DFT results

Ba2S3 (I41md) (+3% uniaxial strain along [001]) was studied in PBEsol (remark: without LO-TO splitting), where its highest optical phonon frequency at Γ equals 471 1/cm.